Calculated properties

With r2SCAN, we obtain for a (11-20) film of SrCaRhGa (ca. 11 Å thick, in the ordered crystal's own setting, outermost Ga sites occupied by Sn) an average DOS within approximately ±0.2 eV of the Fermi level of 0.835 states/eV per atom. Calculations on a (010) film of TlCdSb (t ≈ 10 Å, outermost Tl atoms replaced with Hg) with PBEsol yield an average DOS within approximately ±0.2 eV of the Fermi level of 0.431 states/eV per atom.